Within HSE06 hybrid DFT, Os substituting for Hf in baddeleyite-type HfO2 (charge 0, spin 1, about C1 symmetry, nucleus: O with 1 Os at 1.98 Å and 2 Hf at 2.07 to 2.09 Å, 1.98 Å from the atom with the most spin) is found to have a principal ¹⁷O hyperfine value (smallest in size) of 0.43 MHz, a principal ¹⁷O hyperfine value (middle in size) of 3.33 MHz, a principal ¹⁷O hyperfine value (largest in size) of -10.2 MHz and a core-polarization part of the isotropic ¹⁷O hyperfine coupling of 1.98 MHz.